Calculated properties

compound & symmetry & case & method & result \\
\hline
AgTl2CrCl6 & C2/m & (010) surface, 13.8 Å film & mBEEF & calculated VBM–CBM gap 1.9 eV \\
MgIr3 & #139 & - & AM05 & D(E) averaged from about 0.4 eV below to about 0.4 eV above E_F 0.694 states/eV per atom \\
CoRhCu2Al4 & Cmm2 & - & DFT-r2SCAN & mass per unit volume 6.497 g/cm³; average nearest-neighbor distance 2.506 angstrom; mean separation ⟨d⟩ between rhodium and its 14 closest neighbors 2.722 angstrom; mean separation ⟨d⟩ between cobalt and its 14 closest neighbors 2.712 angstrom \\
BaYMn4P4 & #123 & neutral missing P atom (4-fold site), 40 atoms/cell & DFT-r2SCAN & mean outward relaxation of the nearest neighbours around the defect 0.002 angstrom; maximum displacement of a host atom from its unrelaxed position 0.066 angstrom \\